* rhombohedral NaLuPo2 in R-3m, (11-20) face, film thickness 8.8 Å: r²SCAN surface energy γ 0.48 J/m^2
* TaNi6Cu5 in P2/m, (001) surface, 18.4 Å film: PBEsol surface energy γ 1.93 J/m^2
* trigonal Ge2Si5C in P3m1, neutral Ge antisite on the Si site (site 2 of 5), 32-atom cell, μi = μi(pure element): r²SCAN formation enthalpy 0.08 eV
* Co3Se4O10Cl2 in C2/m, Fe substituting for Co (site 2 of 2), 1 in 6: PBEsol calculated energy gap between occupied and unoccupied states 0.017 eV
* Nb8Au in I4/mmm, (100) surface, 14.5 Å film: SOGGA density of states N(E) averaged over approximately EF ± 0.2 eV 1.139 states/eV per atom
* orthorhombic Rh3Ga in Pmmn, (100) face, film thickness 6.6 Å: SOGGA density of states N(E) averaged over approximately EF ± 0.2 eV 1.238 states/eV per atom
* tetragonal CrMnAs in P4/nmm, substitutional Ti on the Mn site, 1 out of 8: HSEsol density of states N(E) averaged over approximately EF ± 0.4 eV 0.134 states/eV per atom, spin polarization around the Fermi energy -34.49 %, net spin magnetic moment per cell 2.912 μB, max. atomic spin moment ms 4.364 μB
* H6Cu3ZnO6Cl2 in P-3m1, neutral Zn-on-Cu antisite, 36-atom cell: B3LYP calculated energy gap between occupied and unoccupied states 3.475 eV, net spin magnetic moment per cell 5 μB, max. atomic spin moment ms 0.744 μB
* trigonal Hg5ZnTe6 in P3m1, neutral vacant Hg site (site 4 of 5), 48-atom cell, μi = μi(pure element): r2SCAN+D4 (remark: doubtful: it includes the strain energy of another functional's geometry) formation enthalpy 1.47 eV
* trigonal HfTi2TaN4 in P3m1: HSE06 density of states N(E) averaged over approximately EF ± 0.4 eV 0.284 states/eV per atom
* monoclinic Ga2TeS in P2/m: SCAN me* 0.22 m_0
* orthorhombic SnSi4C in Imm2, (100) face, film thickness 5.4 Å: PBEsol calculated electronic band gap 0.00 eV
* tetragonal Ta4CoP in I422, neutral Ta antisite on the Co site, 24-atom cell, μi = μi(pure element): MACE-MPA-0 (machine-learned potential) formation enthalpy 2.86 eV
* Cd5S4Se in R-3m, (11-20) surface, 5.8 Å film: r²SCAN average nearest-neighbor distance 2.686 Å, film thickness (nucleus to nucleus) 4.064 Å, closest atom–atom distance 2.631 Å
* Mg2Ir5AlB2 in P4/mbm, Co substituting for Ir (4-fold site), 1 in 20: r²SCAN energy of substitution 0.62 eV
* monoclinic Sc6S5 in C2/m, (110) face, film thickness 15.5 Å: HSE06 WF 2.92 eV